First-principles data

According to r2SCAN on HSE06 geometries, a silver substitutional on titanium in antiferrodistortive strontium titanate (charge -1, spin 1, about C1 symmetry, nucleus: Ti with 6 O at 1.84 to 2.06 Å, 3.9 Å from the atom with the most spin, mean of 3 alike) (remark: hardly checked against measurements for such a metal; some of the distortion may be the host's own; in a test radical the isotropic part was over 25% off the all-electron value) has an A_iso(⁴⁷Ti) of -6.61 MHz and a ⁴⁷Ti anisotropic hyperfine coupling b (A∥ = a + 2b) of -1.01 MHz.

According to DD-PBE0 on HSE06 geometries, Mo on Ti's site in rutile TiO2 [P42/mnm] (charge +1, spin 1/2, about Cs symmetry, nucleus: Ti with 6 O at 1.93 to 2.01 Å, 3.61 Å from the atom with the most spin, mean of 2 alike) (remark: hardly checked against measurements for such a metal; its structure isn't quite that of the measured centre) has an A_iso(⁴⁷Ti) of -3.66 MHz and a ⁴⁷Ti anisotropic hyperfine coupling b (A∥ = a + 2b) of -0.49 MHz.